[r2SCAN ΔSCF on r2SCAN+rVV10 geometries] bare Cu(111), surface Cu atom (bonded to 9 Cu, and to O of the adsorbate; 0.1 Å above the adsorbate-free surface's top heavy atom; one of 7 alike) beside the adsorbed product of the step RuO4 → RuO3* + O*, coverage 1.14 per nm² (remark: its lab check passed, but had no case like this; the product may have lower forms): Cu 2p3/2 BE (vs. EF, one-point calibration to experiment) = 932.37 eV, XPS chemical shift of Cu 2p3/2 from the substrate component = -0.44 eV, Cu 2p3/2 XPS shift due to initial-state effects, measured from the substrate's own peak = -0.23 eV, final-state term of ΔEB(Cu 2p3/2) relative to the substrate peak = -0.21 eV